{"formula": "4H-SiC", "sg": "P63mc", "case": "Nb on Si's site, on the quasi-cubic site of Si, net spin 0 μB at charge +1 and 1 μB at charge 0", "xc": "HISS", "remark": "such values missed their lab check", "vertical luminescence energy for conduction-band electron capture, initial defect charge +1 [eV]": 1.02, "vertical optical transition energy for electron ionization at q = 0 [eV]": 1.80, "vertical optical emission energy, defect to valence band, charge 0 before capture [eV]": 1.88, "vertical hole photoionization energy of the defect in charge state +1 [eV]": 2.67}
{"formula": "monoclinic HfO2", "case": "nitrogen-on-oxygen substitution, O site with 4 Hf ligands, mean bond length 2.20 Å, net spin moment 1 μB when the charge is 0 and 0 μB when it is -1, metastable geometry at charge 0", "xc": "DFT-HSE06", "remark": "one charge is never the lowest (negative U); such energies were too low in their lab check", "vertical luminescence energy for conduction-band electron capture, initial defect charge 0 [eV]": 2.97, "vertical optical transition energy for electron ionization at q = -1 [eV]": 5.36}
{"formula": "β-Si3N4", "case": "interstitial iron atom, net spin moment: 4 μB for charge +2, 3 μB for charge +1", "xc": "DFT-r2SCAN", "remark": "such energies were too low in their lab check", "vertical luminescence energy for conduction-band electron capture, initial defect charge +2 [eV]": 3.78, "vertical optical transition energy for electron ionization at q = +1 [eV]": 4.90, "vertical optical emission energy, defect to valence band, charge +1 before capture [eV]": 0.09, "vertical hole photoionization energy of the defect in charge state +2 [eV]": 1.20}
{"formula": "quartz (SiO2)", "sg": "P3221", "case": "tellurium-on-oxygen substitution, net spin moment: 1 μB for charge +3, 2 μB for charge +2", "xc": "DD-r2SCAN", "remark": "it has rearranged away from the named sites; an unsure charge correction; such values missed their lab check", "vertical luminescence energy for conduction-band electron capture, initial defect charge +3 [eV]": 5.98, "vertical hole photoionization energy of the defect in charge state +3 [eV]": 4.60}